MgSiCl6 in R-3; r²SCAN; formation energy -1.43 eV per atom
SrCaPt6Ga4 in P6/mmm; WC (remark: doubtful: it includes the strain energy of another functional's geometry); formation energy -0.86 eV per atom
Ti5MnRh4 in P4/mmm; GGA-PBEsol; formation energy -0.70 eV per atom
YCuZnIn2 in I4mm; r²SCAN+rVV10 (remark: doubtful: it includes the strain energy of another functional's geometry); formation energy -0.38 eV per atom
CuSbTe2 in Amm2; PET-MAD-S 1.6 (machine-learned potential); formation energy 0.03 eV per atom
Sc3VRu4 in R-3m; LDA (remark: doubtful: it includes the strain energy of another functional's geometry); formation energy -0.52 eV per atom
In2Ga4SeS5 in Cm; rev-vdW-DF2; formation energy -0.64 eV per atom
Au2GaSn2 in Cmc21; r²SCAN+SOC; formation energy -0.12 eV per atom
InSnS in R-3m; rev-vdW-DF2; formation energy -0.29 eV per atom
YTaN2O in P3221; LDA (remark: doubtful: it includes the strain energy of another functional's geometry); formation energy -2.25 eV per atom
MgRuGa in Amm2; r²SCAN; formation energy -0.26 eV per atom
Pt2CuAl in Pmmm; r²SCAN+D3(BJ)-ATM; formation energy -0.74 eV per atom
YTiZr6Cu4 in I4mm; MACE-MPA-0 (machine-learned potential); formation energy -0.09 eV per atom
La2NiCuGe2 in P-6m2; PET-OMat-S (machine-learned potential); formation energy -0.69 eV per atom
Zn4NiAgGa2 in P4/mmm; GGA-PBEsol; formation energy -0.01 eV per atom
RhCo6 in C2/m; TM (remark: doubtful: it includes the strain energy of another functional's geometry); formation energy 0.05 eV per atom
AuCo2Sn2 in Pmma; GGA-PBEsol; formation energy -0.13 eV per atom
H3Te2 in P1; rev-vdW-DF2; formation energy 0.25 eV per atom
NaSrRhF6 in P312; GGA-PBEsol; formation energy -2.63 eV per atom
Al4MnPd5 in P4/mmm; HSE (remark: not the ground state); formation energy -0.99 eV per atom
TaMoS2Te2 in P3m1; LDA (remark: doubtful: it includes the strain energy of another functional's geometry); formation energy -0.64 eV per atom
SnGe2SSe2 in Imm2; r²SCAN; formation energy -0.23 eV per atom
CSe2 in Pbcn; MS0 (remark: doubtful: it includes the strain energy of another functional's geometry); formation energy 0.78 eV per atom
BaTi2O5 in C2/m; SOGGA (remark: doubtful: it includes the strain energy of another functional's geometry); formation energy -3.16 eV per atom
Ta2Nb3Hg in Cmmm; r²SCAN+rVV10; formation energy 0.07 eV per atom
K2SnI6 in P4/mnc; GGA-PBEsol; formation energy -1.05 eV per atom
IrPb2 in Fm-3m; HSE; formation energy 0.05 eV per atom
Mo2CrNbN4 in P-3m1; HSE; formation energy -0.47 eV per atom
Au2Pd3NiIn2 in Amm2; HSE (remark: doubtful: it includes the strain energy of another functional's geometry); formation energy -0.39 eV per atom
TiMoN2 in P63/mmc; r²SCAN; formation energy -1.15 eV per atom
MnAg2 in C2/m; AM05 (remark: doubtful: it includes the strain energy of another functional's geometry); formation energy 0.30 eV per atom
Ti5Fe4Au in P4/mmm; r²SCAN+rVV10; formation energy -0.26 eV per atom